DFT results

| Compound | Space group | Case | Method | Result |
|---|---|---|---|---|
| cubic MoRu<sub>2</sub>Al | Fm-3m, #225 | silicon on the aluminum site (Si<sub>Al</sub>), 1 out of 8 | r²SCAN | lattice constant a 6.079 Å; mean distance from the doped site to its 8 nearest neighbours 2.557 Å; change in volume per atom -0.227 % |
| TiNbCN | P-1 | - | r²SCAN | lattice constant a 3.084 Å; lattice constant b 5.344 Å; lattice constant c 5.373 Å |